Simulation summary

Compound, Symmetry, System, Theory, Remark, Result
low-density non-crystalline InGaZnO4 (mass density 5.53 g/cm³), -, "O atom (bonded to 2 In and 1 Zn; to 3 In and 1 Zn without the defect; 3.60 Å from the defect) at interstitial H (charge -1; as a hydroxyl; nearest metals Zn at 2.3 Å, In at 2.6 Å, Zn at 2.9 Å, In at 2.9 Å and Ga at 2.9 Å)", r2SCAN meta-GGA, "such values missed their lab check; a learned potential made the glass; metals trap two of the electrons, and in HSE06 such forms are almost never as stable as charge +1", NQCC C_Q for ¹⁷O 4.24 MHz; quadrupole asymmetry parameter η 0.34
Si (Fd-3m) doped with 0.781 at.% substitutional Ga (3.9×10²⁰ cm⁻³), -, "periodic array of neutral dopants, at the undoped r2SCAN lattice, no spin-orbit coupling", r2SCAN meta-GGA, not checked against measurements, valence band maximum minus Fermi energy for the pristine crystal with an equal number of holes in the rigid-band picture 0.164 eV; density of states at the Fermi energy for a rigid-band model of the pristine host with equal hole density 3.6e+21 per eV per cm³
F at an interstitial site in amorphous In-Ga-Zn oxide (In:Ga:Zn = 1:4:1 at. ratio), -, "charge -1, as a fluoride ion, with F bonded to Ga at 2.02 Å, In at 2.11 Å", r2SCAN meta-GGA, a learned potential made the glass, highest harmonic wavenumber of the defect with the host atoms frozen 409 cm^-1; Bader charge on that F atom -0.79 e
layer of atomic F on the Ru(0001) surface, -, 10.5 F atoms/nm², r²SCAN+rVV10 on rescaled rev-vdW-DF2 geometries, the same calculation in rev-vdW-DF2 missed its lab check on pure metals, "mean adsorption energy per F atom (F taken from gaseous HF minus ½ H2, negative if exothermic) -0.42 eV"
wurtzite CdS, P63mc, Ge on S's site, DD-RSH-CAM, -, "shortest Ge–S bond length, q = +4 2.43 Å; Ge off-site displacement, q = +4 2.02 Å; shortest Ge–S bond length, q = +2 2.48 Å; Ge off-site displacement, q = +2 2.42 Å; shortest Ge–Cd bond length, q = +1 2.81 Å; Ge off-site displacement, q = +1 0.02 Å"
bare m-HfO2(001) surface, -, "O atom (in OH; bonded to H, and to 2 Hf of the surface) of reacted H2O (split into OH (on Hf) and H (on O)), coverage 0.95 per nm²", HSE06 ΔSCF on r²SCAN+rVV10 geometries, "its lab check passed, but had no case like this; the surface is metastable, as it has a lower form; other products may be lower", O 1s XPS peak position on a binding-energy scale zeroed at the adsorbate-free surface's vacuum level and calibrated with one measured line 537.33 eV; ΔE_B(O 1s) relative to the substrate line 1.29 eV
a free-standing (011) film of 8 cation layers cut from polar orthorhombic (Pca21) ZrO2, -, "polar axis c, with 1 × (O replaced by 2 Cl) on each face per 38 Å² cell, faces named by its polarization as cut", r²SCAN+rVV10, "not checked against measurements; the film left that phase as it relaxed, and what it became depends on the search", "vertical distance from cation layer 1 to cation layer 2, counted from the surface with positive bound charge 1.526 Å; vertical distance from cation layer 2 to cation layer 3, counted from the surface with positive bound charge 1.967 Å; vertical distance from cation layer 3 to cation layer 4, counted from the surface with positive bound charge 1.716 Å; vertical distance from cation layer 4 to cation layer 5, counted from the surface with positive bound charge 1.872 Å; vertical distance from cation layer 5 to cation layer 6, counted from the surface with positive bound charge 1.716 Å; vertical distance from cation layer 6 to cation layer 7, counted from the surface with positive bound charge 1.966 Å"
"Mo thermal ALD on Mo(110) (precursor: Mo(C5H5)2H2, reactant: O2)", -, "doses: 10 Pa for 2 s then 100 Pa for 10 s, with 5 s purges", a mean-field microkinetic model on r²SCAN+rVV10//rev-vdW-DF2 (worse than guessing on published processes), "this model missed its lab check; the model has no sink for the precursor's carbon, so any that stays limits growth; saturation is unsure, as dense layers rebuild the surface; self-limited growth, with solid MoO2 favoured", net per-cycle Mo growth at 300 °C 1.7 atoms/nm²; net per-cycle Mo growth at 400 °C 1.6 atoms/nm²